* protolytic elimination of HCl from SiCl(OH)₃ + H₂O to form Si(OH)₄ in the gas phase: transition-state theory with Eckart tunneling on PW6B95-D3(BJ)//ωB97X-D3(BJ) (remark: the same calculation in ωB97M-V missed its lab check on rates; part of the path wasn't followed, so the barrier may be higher) log10 of the rate constant in cm³ molecule⁻¹ s⁻¹ (100 °C, high-pressure limit) -21.6, log10 of the rate constant in cm³ molecule⁻¹ s⁻¹ (200 °C, high-pressure limit) -20.0, log10 of the rate constant in cm³ molecule⁻¹ s⁻¹ (300 °C, high-pressure limit) -19.0, log10 of the rate constant in cm³ molecule⁻¹ s⁻¹ (400 °C, high-pressure limit) -18.2
* HI adsorbed on Ir(111) precovered with 2.5 Me-amd per nm², 1.61 nm² cell, Me-amd: N,N'-dimethylacetamidinate: RPBE//rev-vdW-DF2 (remark: the same calculation in rev-vdW-DF2 missed its lab check on clean surfaces) adsorption energy (negative if bound) 0.01 eV
* TaB₂ [P6/mmm, hexagonal], vacancy-assisted Si migration, on the Ta sublattice, in a pair with one Ta vacancy: RPBE on r²SCAN geometries (remark: the same calculation in r2SCAN missed its lab check; an upper bound) activation energy of diffusion at a fixed vacancy concentration 3.70 eV
* SiN:H (Si-rich, amorphous, H content 13 at.%, model Si₅₂N₅₆H₁₆), one He atom: r²SCAN+rVV10 (remark: not checked against measurements; the glass is a bond-switching model) solution energy at the lowest site (from the free gas, negative if bound, median over 5 cells) -0.02 eV, solution energy at the lowest site with zero-point energy (from the free gas, negative if bound, median over 5 cells) 0.00 eV
* amorphous In-Ga-Zn oxide (In:Ga:Zn = 1:3:6), O atom (bonded to 5 Zn; 2.90 Å from the defect) at an O vacancy (charge 0; the missing O was bonded to 1 Ga and 3 Zn; nearest metals Zn at 1.5 Å, Ga at 1.6 Å, Zn at 2.0 Å, Zn at 2.7 Å and Zn at 3.5 Å): DFT (r2SCAN) (remark: such values missed their lab check; a learned potential made the glass) quadrupole coupling C_Q of ¹⁷O 3.81 MHz, field-gradient asymmetry η 0.83
* a-HfO₂/a-SiO₂ stack, O atom (bonded to 3 Hf at 2.05 to 2.11 Å; 2.5 Å from the defect's centre; 2.1 Å into the amorphous HfO2 from the interface) at an O vacancy with added H (charge -1; 1.6 Å into the amorphous HfO2 from the interface) in a stack: hybrid DFT (HSE06) (remark: one small model of the interface; includes a wider rearrangement of the stack; atoms move off their sites) intrinsic-atomic-orbital (IAO) charge of O (ground state) -0.77 e
* 2H-WS2 (P63/mmc) with F on 6.25% of the S sites (2.3×10²¹ cm⁻³), bulk layered crystal, periodic array of neutral dopants, at the undoped r2SCAN+rVV10 lattice, site symmetry m, no spin-orbit coupling: LAK on r²SCAN+rVV10 geometries (remark: not checked against measurements; another form is close in energy, and other methods may prefer it) shift on doping of the fourth-lowest level into which the conduction band edge splits (majority spin) 0.258 eV, spectral weight of the fourth-lowest level into which the conduction band edge splits (majority spin) 22 %
* product complex of the gas-phase reaction CoCp2 + Si(NH2)4 → Co(NH2)Cp + Si(NH2)3(cyclo[CHCHCHCHCH]), doublet; second reactant: a molecular model of an amino group; surface modeled: silicon nitride: PW6B95-D3(BJ)//ωB97X-D3(BJ) (remark: not checked against measurements) enthalpy at 298 K relative to the separated reactants 98.5 kJ/mol
* gas-phase dissociation LaCp2H → LaCp2 + H: r²SCAN-D4//ωB97X-D3(BJ) (remark: not checked against measurements) bond dissociation energy at 0 K 2.76 eV
* a-InGaZnO₄ functionalized with OH at 6.9 groups/nm², Cl atom (bonded to Ta; Cl-Ta 2.29 Å; one of 2 alike) of intact adsorbed TaCl5, coverage 0.86 × 10¹⁴ cm⁻²: HSE06 ΔSCF on r²SCAN+rVV10 geometries (remark: not checked against measurements; one small patch, and a learned potential made the glass; the surface is metastable, as it has a lower form; at best metastable, as a reacted form is lower; a bond of the surface opens) core-level Cl 2p3/2 binding-energy shift (relative to Cl bonded to Ta in gaseous TaCl5, a mean over 5 such atoms) -1.97 eV
* 2H-AlN, K_Al defect, spin state with total moment 0 μB for defect charge 0 and 1 μB for defect charge -1: r²SCAN + one-dimensional multiphonon theory with HSE06 coupling (remark: the spin is unsure; may be a broken-symmetry spin state; the carrier changes its orbital on the way; from an extrapolated curve; other routes probably dominate; depends on where the coupling is taken; such values missed their lab check badly, and real capture can be far faster) direct multiphonon capture cross-section at 300 K (hole capture at charge -1) 8.6e-16 cm²
* gas-phase ion-pair formation e⁻ + TaEtCl3 → TaEtCl2⁺ (rearranged) + Cl⁻ + e⁻: CCSD(T)//ωB97X-D3(BJ) (remark: not checked against measurements) thermochemical threshold energy at 0 K 7.78 eV
* MgZnO₂:Sb (space group Pmc2₁) with Sb substituting 6.25% of Zn, [Sb_Zn] = 1.3×10²¹ cm⁻³, ordered (non-random) alloy, ordered array of neutral dopants, undoped-host r2SCAN cell, site point group Cs, SOC off: HSE06 on r²SCAN geometries (remark: not checked against measurements; another form is close in energy, and other methods may prefer it) shift of the valence band edge on doping (aligned at the host's cores) -0.029 eV, spectral weight kept by the valence band edge 83 %, share of the valence band edge on Sb 0.0 %, shift of the conduction band edge on doping (aligned at the host's cores) 0.196 eV, spectral weight kept by the conduction band edge 79 %, share of the conduction band edge on Sb 8.5 %
* subsurface interstitial P under the Si/Ti-terminated TiSi(210) surface, axes b < c < a, 1.0 P atoms/nm², most stable site 2.15 to 4.3 Å deep: RPBE on rescaled rev-vdW-DF2 geometries (remark: the same calculation in rev-vdW-DF2 missed its lab check on pure metals; metastable, as a structure with a displaced host atom lies over 1 eV lower) absorption energy (P taken from gaseous PH3 minus 3/2 H2, negative if exothermic) 2.44 eV, energy relative to P on the surface 3.13 eV
* unsupported 6-cation-layer ZrO₂ (001) slab cleaved from the monoclinic P21/c phase, 2×1 cell, bare, 1 Y_Zr + 1 H_i per 54 Å² cell, dopants in the middle layers: one-shot HSE06 on r²SCAN+rVV10 orbitals and geometries (remark: not checked against measurements; the k-mesh can miss a band edge) ionisation energy (face with the higher vacuum level) 8.88 eV, ionisation energy (face with the lower vacuum level) 8.84 eV, electron affinity (face with the higher vacuum level) 3.39 eV, electron affinity (face with the lower vacuum level) 3.35 eV, calculated band gap (counting any surface states) 5.5 eV
* gas-phase oxidative addition CuCp + CH3OH → CuH(CH3O)Cp: transition-state theory with Eckart tunneling on ωB97M-V//ωB97X-D3(BJ) (remark: this method missed its lab check on rates; may be far slower at low pressure) log10 of the reaction probability per collision (100 °C, high-pressure limit) -17.7, log10 of the reaction probability per collision (200 °C, high-pressure limit) -14.9, log10 of the reaction probability per collision (300 °C, high-pressure limit) -13.0, log10 of the reaction probability per collision (400 °C, high-pressure limit) -11.7
* an As dangling bond (backed by two Ga and one As) near the interface of Al2O3 on As-terminated GaAs(001), 1.2 Å into the GaAs from interface 1, the upper As-terminated (001) face of GaAs against Al2O3, total charge 0, reaction: among the atoms of As• + HCl, a step that breaks Cl-H and forms As-H: HISS (remark: one path at one site in one model; not checked against measurements) energy of the initial state relative to the neutral passivated site alone and a free H atom -1.11 eV, energy of the final state relative to the neutral passivated site alone and a free H atom -3.07 eV
* amorphous La2Si2O7, one N2 molecule: rev-vdW-DF2 on r²SCAN+rVV10 geometries (remark: not checked against measurements; a learned potential made the glass; in some cells a lower site may be missing) solution energy at the lowest site (from the free gas, negative if bound, median over 5 cells) 0.32 eV
* α-cristobalite SiO₂(101) surface with 4.9 NH₂ groups per nm², etch step (*O)3Si(NH2) + HF(g) + H2O(g) → (*O)3SiF + H2O(g) + NH3(g) (HF replacing NH2, with H2O as the proton's relay), simulation box with 1.63 nm² in-plane area: HSE06-D3(BJ)//r²SCAN+rVV10 (remark: r2SCAN+rVV10 missed its lab check on barriers; the surface is metastable, as it has a lower form) activation barrier (from the adsorbed state) 0.86 eV, transition-state energy (relative to the separated reactants) -0.42 eV, reverse barrier (from the adsorbed products) 1.04 eV, overall barrier (largest rise from any state to a later one, desorption included) 0.86 eV
* saddle point for the gas-phase RhCl₃ + GeH₄ → RhHCl₂ + GeH₃Cl ligand-exchange reaction, triplet pathway: ωB97X-D3(BJ) Ge-Cl distance (forming bond) 2.57 Å, Ge-Cl Mayer bond order (forming bond) 0.36
* 4H-SiC(0001), with one OH on each top Si atom, band of the Si-O stretch of OH bonded to Si (3 modes per cell) at the reacting site before the step O-H* + SiMe3(NMe2) → O-SiMe3* + HNMe2, 1.0 nm² cell: rev-vdW-DF2 (remark: not checked against measurements; an idealized termination) infrared intensity (per cell, field normal to the surface) 89 km/mol
* the aqueous oxidation of the Zn-S bond of Zn(OH)(H2O)2-SH (a cluster model of ZnS) by H2O2, 3 further explicit waters, etchant at 1 mol/L, multistep oxidation: r²SCAN-D4/SMD//B3LYP-D4 (remark: this method missed its lab check; the metal has fewer neighbors than in many solids, so may react far more easily than its film; the metal may hold too few waters; ωB97M-V's barriers on metals are below measured ones) Gibbs energy barrier at 25 °C (largest rise from the reactants or any minimum reached first) 71.3 kJ/mol, log10 of the Eyring rate per bond in s⁻¹ (25 °C, 1 mol/L of etchant) 0.3
* substitutional Cl on the O site in amorphous In-Ga-O (In:Ga = 3:1), O site, originally CN = 4 with r(O–In) = 2.15, 2.16, 2.17, 2.21 Å: DFT (r2SCAN) (remark: a learned potential made the glass; not checked against measurements; one site in one model; includes a lasting rearrangement of the glass) Fermi level, counted upwards from the conduction band minimum, at which the ion takes two electrons and parts into a neutral O vacancy and a distant ion (charge +1) 1.34 eV
* Si(110), with one H on each top Si atom, then modified (added HF: 4.8 per nm²), recoil ejection of F from the surface, kick along the outward normal to the F atom, which has 1 F-Si bond to the surface and is outermost, 1.25 nm² cell at 0 K: DFT (r2SCAN) (remark: Bader's method divides the host's own bonds unreliably) mean Bader charge of the Si bonded to it (before the kick) 2.15 e
* Al₃Sc [Pm-3m, cubic], Oᵢ-V_Al complex, in a hole beside the vacant site: PBEsol + defect scattering theory (remark: not checked against measurements) residual resistivity in the dilute limit 19.6 μΩ cm per at.%
* amorphous InGaZnO_x (In/Ga/Zn molar ratio 2/3/1), O atom (neighbours Ga at 1.81 Å (which has 4 O), Ga at 1.97 Å (6 O), In at 2.16 Å (6 O)), no defects, quench #4, broadening = 1 eV, energy calibrated to expt. ZnO peak: r²SCAN with a full core hole (remark: such values missed their lab check; a learned potential made the glass) onset of the O K-edge absorption (where the cross-section reaches 0.25 Mb) 532.19 eV, centroid of the O K-edge absorption (over 528 to 548 eV) 538.65 eV, peak energy of the O K-edge absorption (1st of 2 peaks) 534.9 eV, peak energy of the O K-edge absorption (2nd of 2 peaks) 538.6 eV
* a-GaZnO (Ga:Zn = 2:1), O atom (bonded to 2 Ga and 1 Zn; 2.79 Å from the defect) at interstitial H (charge +1; as a hydroxyl; nearest metals Ga at 2.3 Å, Zn at 2.4 Å, Ga at 2.5 Å, Ga at 2.5 Å and Zn at 2.6 Å): DFT (r2SCAN) (remark: such values missed their lab check; a learned potential made the glass) quadrupole coupling C_Q of ¹⁷O 5.00 MHz, field-gradient asymmetry η 0.50
* C [Fd-3m, cubic], Ga_C defect, charge +1, spin 1, about C3v symmetry, nucleus: C with 4 C at 1.53 to 1.54 Å, 3.73 Å from the atom with the most spin, mean of 6 alike: PBEsol on HSE06 geometries (remark: probably depends on the cell's size) isotropic ¹³C hyperfine coupling a 0.83 MHz, axial ¹³C hyperfine coupling b (A∥ = a + 2b) 0.85 MHz, net spin on the atom (in its Voronoi cell) 0.012 electrons
* WCl5 adsorbed on amorphous Al2O3 with 7.2 F per nm², coverage 0.90 per nm², intact: r²SCAN+rVV10 (remark: not checked against measurements; partly dissociated, with a bond stretched by over 18%; one small patch, and a learned potential made the glass; the surface is metastable, as it has a lower form; a bond of the surface opens) adsorption energy (negative if bound) -2.20 eV
* gaseous TiCl4(PH3), name: tetrachloro(phosphine)titanium: binary-encounter-Bethe (BEB) theory on G0W0 levels//ωB97X-D3(BJ) (remark: not checked against measurements) electron-impact ionization rate coefficient (Maxwellian electrons, kT = 2 eV) 4.6e-16 m³/s, electron-impact ionization rate coefficient (Maxwellian electrons, kT = 3 eV) 4.4e-15 m³/s, electron-impact ionization rate coefficient (Maxwellian electrons, kT = 5 eV) 3.1e-14 m³/s, electron-impact ionization rate coefficient (Maxwellian electrons, kT = 10 eV) 1.6e-13 m³/s
* beta-Ga2O3 [C2/m], Hf on Ga's site next to Li on Ga's site, in its lowest form at each charge: HSEsol (remark: the supercell may bias an open shell's anisotropy; not checked against measurements) slope of the formation energy with tensile biaxial strain in the (001) plane (charge +1, Fermi level at the valence band top) -195 meV/%, slope of the formation energy with tensile strain under uniaxial stress along [100] (charge +1, Fermi level at the valence band top) -65 meV/%
* the Σ9 (221)[1-10] symmetric tilt grain boundary in fcc Au, pulled along its normal at 0 K with the lateral lattice held, 76-site bicrystal 5.8 Å across at its narrowest with boundaries 13 Å apart, 450 eV cutoff, strain counted from the clean bicrystal's length: DFT (r2SCAN) distance between the Au-Au neighbours that the load stretches most (at the highest stress) 3.71 Å, radius of the largest void, to the nearest nucleus (at the highest stress) 2.4 Å, largest lateral slip between neighbouring atoms (at the highest stress) 0.3 Å